Calculated properties

[r²SCAN+rVV10] (0001) surface of rhenium carrying 3.8 Cl per nm² on the terrace, etch step *ReCl2 + *Cl → ReCl3(g) (the Re is an adatom, and takes Cl from the terrace), 1.05 nm² surface cell (remark: the saddle covers only part of the step; the saddle may be that of another motion): Re-Cl distance at the transition state (a bond that the reaction forms) = 4.04 Å, Re-Cl distance at the transition state (a bond that the reaction breaks, shortest of 3) = 2.46 Å, Re-Cl distance at the transition state (a bond that the reaction breaks, longest of 3) = 3.56 Å, lower bound on the transition state's imaginary frequency = 64 cm-1